Computed values

PBEsol on HSE06 geometries predicts that the Y-Zr pair (Y_Hf–Zr_Hf) in ferroelectric orthorhombic hafnia (charge 0, spin 1/2, about C1 symmetry, nucleus: Hf with 7 O at 2.08 to 2.21 Å, 2.13 Å from the atom with the most spin) (remark: the electron may be partly the host's own; the isotropic part lacks core polarization) has a ¹⁷⁷Hf Fermi contact hyperfine interaction of -13.0 MHz and a ¹⁷⁷Hf dipolar HFC A_dip (A∥ = A_iso + 2A_dip) of -0.37 MHz.

rev-vdW-DF2 predicts that an ordered monolayer of the carboxylic acid C3H6O2 (R-COOH → RCOO* + ½ H2, R = ethyl) on adsorbate-free Au(111) surface (3.92 molecules per nm², 2 per cell) (remark: this kind of calculation missed its lab check; without the herringbone reconstruction) has a monolayer thickness (top atom of the uncoated surface to top atom of the molecules, excluding H) of 4.7 Å.

r²SCAN+rVV10 gives the Mn_n cluster (n = 4) adsorbed on a 1T-phase PtSe₂ monolayer (unreacted with the surface) (remark: this method missed its lab check; rests on an intact structure that is metastable against reacting with the surface; its magnetic state differs between methods; the flat form isn't level) an energy of the heaped or upright form relative to the flat-lying form of -0.04 eV.

HSE06 gives Pd replacing Ti in antiferrodistortive STO (charge -1, spin 1/2, about C1 symmetry) (remark: some of the distortion may be the host's own) a spin population summed over all O atoms of 0.29 electrons, a spin population summed over all Pd atoms of 0.63 electrons, a spin population summed over all Sr atoms of -0.01 electrons and a spin population summed over all Ti atoms of 0.08 electrons.

r²SCAN gives Ti on Ga's site in β-Ga2O3 in C2/m (on the Ga site with 6 O neighbours at a mean 2.00 Å, net spin 0 μB at charge +1 and 1 μB at charge 0) a ΔQ in the one-dimensional configuration coordinate diagram (+1/0) of 1.51 amu^½ Å and a peak atomic displacement for the +1/0 charge-state pair of 0.11 Å.

harmonic transition-state theory on r²SCAN+rVV10//rev-vdW-DF2 predicts that H abstraction from HCOOH* forming COOH* and H* on Ir(211) functionalized with 1.6 acac per nm² (1.82 nm² cell, acac: acetylacetonate) (remark: the same calculation in rev-vdW-DF2 missed its lab check on clean surfaces' barriers; the layer rearranges into a lower form than its reference; the layer has a lower arrangement that the search missed; counts from the reactant's rearranged layer; the top may be too high, as its layer is in a higher form than the reactant's; the search may have missed a lower arrangement of the layer) has a log10(kf/s⁻¹) at 200 °C of 10.7, a log10(kf/s⁻¹) at 300 °C of 11.0 and a log10(kf/s⁻¹) at 400 °C of 11.2.

LAK on r²SCAN geometries gives an O atom (bonded to 3 In at 2.06 to 2.21 Å) in amorphous In-Ga-Zn oxide (In:Ga:Zn = 3:1:1) (defect-free, quenched sample 8) (remark: such values missed their lab check; a learned potential made the glass) a ¹⁷O C_Q of 3.17 MHz.

rev-vdW-DF2 gives the band of the bend of OH bonded to Si (mixed with the motion of the slab's own bonds; the 3rd highest in wavenumber of 3 such; one mode per cell) at the reacting site after the step Ge-O-H* + HfCl4 → Ge-O-HfCl3* + HCl (earlier: GeCl4 binds at O-H and loses Cl as HCl, then H2O replaces the grafted group's Cl with OH, releasing HCl (three times)) on α-cristobalite SiO₂(101) surface with 4.9 single silanol groups per nm² (1.6 nm² cell) (remark: such values missed their lab check in r2SCAN+rVV10; the product may have lower forms; less sure, as it couples to atoms that were held) a band position (harmonic approximation) of 845 cm⁻¹.

HSE06 gives interstitial H near the interface of orthorhombic HfO2(100) on amorphous SiO2 (1.5 Å into the amorphous SiO2 from interface 2, bonded to 1 O at charge +1, bonded to 1 Hf + 1 Si at charge -1, Fermi level at the VBM of orthorhombic HfO2, against H2 molecules) (remark: one site in one model; not checked against measurements) a ΔEf, charge state +1 of -4.30 eV.

r²SCAN+rVV10 with HSE06 band edges predicts that Mn replacing Al in Al₄Sb₃As in P4̄3m, cubic (an ordered alloy, in the growth that favours it most, with chemical potentials relative to the elements of -0.43 eV for Mn and -0.3 eV for Al) (remark: not checked against measurements) has a defect formation energy ΔHD,q (q = +1, EF = EV) of 1.26 eV, a defect formation energy ΔHD,q (q = -1, EF = EV) of 1.58 eV and a midgap formation energy of 0.86 eV.

LAK on r²SCAN geometries gives an O atom (bonded to 4 Zn at 1.92 to 2.07 Å) in amorphous indium-zinc oxide (1:3 In:Zn) (defect-free, quenched sample 7) (remark: such values missed their lab check; a learned potential made the glass; the sign means little, as η is near 1) a ¹⁷O C_Q of -1.98 MHz.

r²SCAN gives a Ga atom (with a share of the trapped electrons; neighbours O at 1.83, 1.85 and 1.94 Å; nearest metal In at 2.57 Å; 1.59 Å from the defect) at an O vacancy (charge 0; the missing O was bonded to 1 In and 2 Ga; nearest metals In at 1.3 Å, Ga at 1.6 Å, In at 3.5 Å, Ga at 3.5 Å and Ga at 3.5 Å) in amorphous indium-gallium oxide (1:1 In:Ga) (remark: a learned potential made the glass; includes a lasting rearrangement of the glass) a s-electron gain inside the atomic sphere vs. the same atom with no defect of 0.07.

HSE06 predicts that a phosphorus vacancy near the interface of Al₂O₃ with the In-terminated (001) surface of InP (2.0 Å into the InP from interface 1, the upper cation-terminated (001) face of InP against Al2O3, at a site bonded to 4 In) (remark: one site in one model; shallow levels aren't counted; includes a wider rearrangement of the stack; a charge may be bound only by the small cell) has an equilibrium charge state with EF = E_VBM of InP of 1 e and a stable charge state at the CBM of InP of -1 e.

rev-vdW-DF2 gives the reaction Al(CH3)3* + NiCl2* → Al(CH3)3Cl* + NiCl* on Al-terminated NiAl(100) (remark: this method puts whole depositions too far uphill; a bond is so stretched that an adsorbate may be little more than its pieces) a reaction energy for separately adsorbed reactants and products of 0.07 eV.

r²SCAN predicts that the La-W pair (La_Zr–W_Hf) in HZO (HfZrO₄) in Pc, monoclinic (an ordered alloy, in its lowest form at each charge) (remark: not checked against measurements) has an acceptor level (0/-) above Ev of 3.07 eV, a pressure coefficient of the (0/-1) transition level relative to the valence band maximum of 13 meV/GPa and a shift per unit pressure of the (0/-1) trap depth measured from the conduction band edge, EC − ET of 0 meV/GPa.

PBEsol on rescaled r²SCAN geometries gives interstitial H paired with Ru substituting for Al in aluminum (Al) in Fm3̄m, cubic (108-site supercell) (remark: not checked against measurements) a binding energy Eb in the most energetically favorable arrangement identified (positive values indicate attraction) of 0.069 eV.

PBEsol gives diffusion of the pair of substitutional Cl and a vacancy on Si sites along the (101) twin boundary in C54 TiSi2 (with a the shortest axis and c the longest) (remark: not checked against measurements) an Em along [010] of 2.40 eV, an Em along [1̄01] of 2.42 eV, a minimum migration barrier over directions, relative to the bulk value of 1.20 eV and a migration barrier in the easiest direction minus the bulk's, plus the segregation energy of -0.13 eV.

optB88-vdW//rev-vdW-DF2 gives the surface reaction RuCl₂(CO)₃* + H* ⟶ RuCl(CO)₃* + HCl* on the Al/Ru-terminated RuAl(110) slab (remark: this method puts whole depositions too far uphill) a reaction energy for separately adsorbed reactants and products of 0.93 eV.

DD-PBE0 on HSE06 geometries gives the Hf-Hf pair (Hf_Y–Hf_Y) in bixbyite yttria (charge -1, spin 1/2, on the Y site with 6 O at a mean 2.28 Å and the Y site with 6 O at a mean 2.28 Å, about C1 symmetry, nucleus: Y with 6 O at 2.25 to 2.36 Å, 3.77 Å from the atom with the most spin) a Voronoi spin population of the atom of 0.153 electrons.

r²SCAN gives the P-vacancy pair (P_C–V_C) in 4H-silicon carbide in P6₃mc, hexagonal (on the hexagonal site of C and the quasi-cubic site of C, net spin 1 μB at charge +2 and 0 μB at charge +1, in a metastable form at charge +2) (remark: such values missed their lab check) a Franck–Condon shift dFC in charge state +2, from the geometry of charge state +1 of 0.55 eV, a Huang–Rhys factor in charge state +2, starting from the geometry of charge state +1 of 13, an effective phonon energy ħΩ in charge state +2, along the +2/+1 configuration coordinate of 39 meV, a Franck–Condon shift dFC in charge state +1, from the geometry of charge state +2 of 0.55 eV, a Huang–Rhys factor in charge state +1, starting from the geometry of charge state +2 of 12 and an effective phonon energy ħΩ in charge state +1, along the +2/+1 configuration coordinate of 40 meV.

a mean-field microkinetic model on RPBE//rev-vdW-DF2 (worse than guessing on published processes) gives O₂-based thermal ALD of rhodium from [Rh(η⁵-C5H5)(1,5-COD)] on Rh(100) (doses: 10 Pa for 2 s then 100 Pa for 10 s, with 5 s purges, cod: 1,5-cyclooctadiene) (remark: this model missed its lab check; the model has no sink for the precursor's carbon, so any that stays limits growth; saturation is unsure, as dense layers rebuild the surface; etching; that may be false, as this functional puts deposition too far uphill; the outcome rests on a by-product's vapour pressure, which is very unsure; etching may be this functional's error) a net Rh deposition per ALD cycle at 400 °C of -2.2 atoms/nm².

RPBE//rev-vdW-DF2 predicts that the reaction W((CH3)3CN)2(N(CH3)2)2(g) + 2 Zn(C2H5)2(g) → W(s) + 2 Zn(g) + 2 CH3C(CH2)CH3(g) + 4 C2H4(g) + 4 HCN(g) + 7 H2(g) (remark: this method missed its lab check, putting depositions too far uphill) has a ΔE_rxn (electronic) of 11.17 eV, a Gibbs free energy of reaction at 200 °C and 1 bar partial pressure of each gas of -1.33 eV, a Gibbs free energy of reaction at 300 °C and 1 bar partial pressure of each gas of -3.50 eV and a Gibbs free energy of reaction at 400 °C and 1 bar partial pressure of each gas of -5.68 eV.

rev-vdW-DF2 gives one adsorbed N atom on the bare (110) surface of RuO₂ (remark: the same calculation in r2SCAN+rVV10 missed its lab check on barriers; the search for paths was incomplete; the adatom is metastable, as it's lower once it enters or rearranges the surface; a saddle lies slightly off the traced path) a ΔE_hop, easy direction of 1.253 eV and an activation energy for adatom hopping in the second easiest direction of 1.298 eV.

r²SCAN predicts that an H atom (neighbours Ga at 1.73 Å (which has 4 O), Zn at 1.82 Å (3 O); nearest O at 2.55 and 2.92 Å) at an O vacancy holding one H (charge +1; as H on metal; the missing O was bonded to 2 Ga and 1 Zn; nearest metals Zn at 1.9 Å, Ga at 2.0 Å, Ga at 2.4 Å, Zn at 3.2 Å and Ga at 3.3 Å) in amorphous gallium-zinc oxide (1:2 Ga:Zn) (remark: such values missed their lab check, which had only other elements; a learned potential made the glass; the sign means little, as η is near 1) has a nuclear quadrupole coupling constant C_Q of ²H of 0.037 MHz and an asymmetry parameter η of the electric field gradient tensor of 0.97.